formula; symmetry; case; method; remark; ionization potential (IP) [eV]
(001) triclinic ZnInGaTeSe₃ surface; P1; terminated by half a plane of Te over Ga, from the bulk band edges; r2SCAN+rVV10; -; 5.88
(001) monoclinic Zn₂Sn₂SbP₃ surface; C2; terminated by half a plane of Sb over Zn, from the bulk band edges; HSE; -; 4.64
(110) cubic PtSnTe surface; P2₁3; terminated by 2 Te over Pt₂SnTe, from the bulk band edges; r²SCAN; -; 5.28
(001) monoclinic C₁₂H₆Li₂O₄ surface; P2₁/c; terminated by H over O, from the bulk band edges; HSE; -; 6.21
Ca2ScMoO6; P21/c; (010) surface, ending in O over O and Ca, from the bulk band edges; HSE; -; 4.96
(110) triclinic AuSc₃O₆ surface; P1̄; terminated by O over O and O, from the bulk band edges; HSE; -; 7.45
(0001) rhombohedral PbZrO₃ surface; R3̄; terminated by Pb over 3 O, from the bulk band edges; r2SCAN+rVV10; -; 4.84
(010) monoclinic fergusonite-type HoNbO₄ surface; -; terminated by 2 O over Ho, from the bulk band edges; HSE; 4f levels left out; 8.50